Simulation summary

Measurements on ZrO2 (baddeleyite, P21/c) find a density of 5.89 g/cm³. When ZrO2 (Pbcn) is calculated with DFT (PBEsol), the density is 5.574 g/cm³, the mean distance to the nearest neighbour is 2.041 Å, the lattice constant a is 5.002 Å, the lattice constant b is 5.656 Å, the lattice constant c is 5.190 Å and the mean distance from the Zr site to its 6 nearest neighbours is 2.107 Å.
We ran DFT (r2SCAN) on SrAg4PbO4 (#5) (remark: doubtful: it includes the strain energy of another functional's geometry) and found that its formation energy is -0.95 eV per atom.
We ran vdW-DF2 on ordered CuGa0.5Al0.5S2 (#82) and found that its electron effective mass is 0.17 electron masses.
When CuGeO2 (#36) is calculated with rev-vdW-DF2, the volume is 11.7 Å³ per atom.
When InGa5P3As3 (#156) (P = 1.5 GPa) is calculated with DFT (PBEsol), the electron effective mass is 0.04 electron masses.
We ran DFT-LDA on TiCo (P-6m2) and found that its volume is 12.6 Å³ per atom.
We ran vdW-DF-C09 on GaAl2F9 (#123) (-1.5% uniaxial deformation along [110]) and found that its calculated band gap is 4.95 eV.
When ordered Ge0.5Si2.5C (#25) ((001) biaxial strain, ε = -0.5%) is calculated with DFT (PBE), the density of states within about 0.2 eV of the Fermi level is 0.104 states/eV per atom, the energy relative to the unstrained cell is 0.650 meV/atom and the mean in-plane stress, positive in tension is -0.993 GPa.
When NbNi9Al2 (P4/mmm) (+1.5% uniaxial strain along [100], other dimensions held) is calculated with DFT (PBEsol), the energy relative to the unstrained cell is 2.070 meV/atom and the uniaxial stress, positive in tension is 4.376 GPa.
When SrCaVO4 (#107) is calculated with DFT (r2SCAN), the magnetic moment is 0.14 μB per atom.
In experiments on Y2CdSe4 (spinel, Fd-3m) at ambient pressure, a = 11.65 Å. We ran DFT-LDA on Y2CdSe4 (#227) (P = 1.5 GPa) and found that its lattice constant a is 11.39 Å, its density is 5.444 g/cm³ and its mean distance to the nearest neighbour is 2.637 Å.
We ran r2SCAN+rVV10 on CuAu-ordered AISe ((110) biaxial strain, ε = +3%) and found that its lowest optical phonon at the zone centre (negative if imaginary) is 16.47 cm⁻¹.